formula	space group	case	functional	result
4H-SiC	P6₃mc, No. 186	Fe in an interstitial position (Feᵢ), 4H polytype, charge -1, spin 1/2, about C1 symmetry, nucleus: Si with 4 C at 1.88 to 2.00 Å and 1 Fe at 2.22 Å, 2.22 Å from the atom with the most spin	DD-PBE0 on HSE06 geometries	net unpaired spin inside the atomic Voronoi polyhedron 0.003 electrons
Si	-	Ni at a substitutional site (Ni_Si), charge -2, spin 1, about C3v symmetry, nucleus: Si with 1 Ni at 2.26 Å and 3 Si at 2.33 to 2.34 Å, 2.26 Å from the atom with the most spin	HSE06	net unpaired spin inside the atomic Voronoi polyhedron 0.012 electrons; s-orbital spin population in the atom's PAW sphere -0.004 electrons; atomic p spin population ρp (PAW sphere) -0.008 electrons; integrated d spin density inside the atomic PAW sphere 0.008 electrons
monoclinic HfO₂	P2₁/c, No. 14	Si dopant on a Hf site (Si_Hf), charge -1, spin 1/2, about C1 symmetry, nucleus: Hf with 7 O at 2.03 to 2.24 Å, 3.46 Å from the atom with the most spin	DD-PBE0 on HSE06 geometries	net unpaired spin inside the atomic Voronoi polyhedron 0.009 electrons
α-quartz SiO₂	-	B dopant on a Si site complexed with Cu in an interstitial position (B_Si–Cuᵢ), charge +1, spin 1/2, about C1 symmetry, nucleus: Si with 4 O at 1.58 to 1.65 Å, 2.78 Å from the atom with the most spin	r2SCAN on HSE06 geometries	net unpaired spin inside the atomic Voronoi polyhedron 0.001 electrons